(0001) surface of β-Si3N4 with NH2 and NH coverages of 6.0 and 6.0 nm⁻², surface N atom (bonded to 2 Si, and to Al of the adsorbate; 1.4 Å below the adsorbate-free surface's top heavy atom) beside the adsorbed product of the step N-AlEt2* + NH3 → N-AlEt(NH2)* + C2H6 (earlier: AlEt3 monomer binds at N-H and loses Et as C2H6), adsorbate coverage of 0.67 per nm²; r2SCAN on r2SCAN+rVV10 geometries (remark: the product may have lower forms); Bader charge of N (ground state) -2.32 e; Bader charge of N (with the core hole, counting its charge) -1.72 e
(10-10) surface of AlN with one OH group bound to each outermost aluminum atom and one hydrogen atom to each outermost nitrogen atom, N atom (in C6H18HfN3; bonded to 2 C and Hf; one of 3 alike) of the adsorbed product of the step O-H* + Hf(NMe2)4 → O-Hf(NMe2)3* + HNMe2, adsorbate coverage of 1.08 per nm²; r2SCAN on r2SCAN+rVV10 geometries (remark: the surface is metastable, as it has a lower form; the product may have lower forms); Bader charge of N (ground state) -1.31 e; Bader charge of N (with the core hole, counting its charge) -1.20 e; adsorbate's gain of Bader electrons with the core hole (which overstates the charge transfer) 0.13; range of the initial-state N 1s shifts over the like atoms (highest less lowest) 0.22 eV